DFT results

r2SCAN+rVV10 predicts that a surface Hf atom (bonded to 6 O, and to C of the adsorbate; 0.8 Å below the adsorbate-free surface's top heavy atom) beside intact adsorbed GaMe3 on pristine monoclinic HfO2(-111) (coverage 0.76 per nm²) has a d_min(Hf–O) of 2.05 Å, a maximum Hf–O bond length of 2.25 Å and a r(Hf_surf–C_ads) of 2.63 Å.